Computed values

- interstitial H atom in the vicinity of the a-Y$_2$O$_3$/a-SiO$_2$ interface, 3.7 Å deep in the amorphous Y$_2$O$_3$ measured from interface #1, number of bonds: 1 to O for charge +1 e, 3 to Y for charge -1 e: r²SCAN (remark: one site in one model; shallow levels aren't counted; includes a wider rearrangement of the stack; its depth differs with its charge) most stable defect charge state with the Fermi energy at the amorphous Y$_2$O$_3$ valence-band edge 1 e, q(E$_F$ = E$_{CBM}$), a-Y$_2$O$_3$ -1 e